Simulation summary

low-cristobalite SiO2 (101) facet terminated by single silanols at 4.9/nm², C atom (bonded to H, 2 C and Sr; one of 10 alike) of intact adsorbed SrCp2, coverage 0.61 × 10¹⁴ cm⁻² | HSE06 ΔSCF on r²SCAN+rVV10 geometries (remark: its lab check passed, but had no case like this) | core-level C 1s binding energy (from the vacuum level of the adsorbate-free surface, calibrated to one measured line) 288.37 eV